near-interfacial oxygen vacancy in the HfO₂/Ge(001) system, 0.2 Å into the amorphous HfO2 from interface 2, the lower (001) face of Ge against HfO2, at a site bonded to 2 Ge + 1 Hf by HISS (remark: one site in one model; one charge is only metastable; includes a wider rearrangement of the stack; the same calculation in HSE06 missed its lab check) → transition level above valence band of Ge (0/-1) 1.90 eV, transition level above valence band of Ge (0/-2) 1.49 eV